HSE06 ΔSCF on r²SCAN+rVV10 geometries run on bare Si(100), with buckled dimers (p(2×2)), surface Si atom (bonded to 3 Si, and to Si of the adsorbate; 0.2 Å below the adsorbate-free surface's top heavy atom) beside the adsorbed product of the step SiMe3Cl → SiMe3* + Cl*, coverage 0.85 per nm² (remark: its lab check passed, but had no case like this; the product may have lower forms) finished: BE(Si 2p3/2) relative to E_vac of the surface prior to adsorption (single-line experimental calibration) = 104.25 eV, ΔBE(Si 2p3/2) vs. the substrate peak = -0.04 eV
r²SCAN ΔSCF on r²SCAN+rVV10 geometries run on Mo(110) slab with a p(2×1) array of O adatoms in threefold-coordinated hollows (½ monolayer), Si atom (in C6H15O3Si; bonded to 3 O, and to O of the surface) of reacted Si(OEt)4 (split into C6H15O3Si (on Mo and O) and C2H5O (on Mo)), coverage 0.89 per nm² (remark: its lab check passed, but had no case like this; other products may be lower) finished: binding energy of the Si 2p3/2 photoemission line (zero at the Fermi level, calibrated using one measured line) = 102.55 eV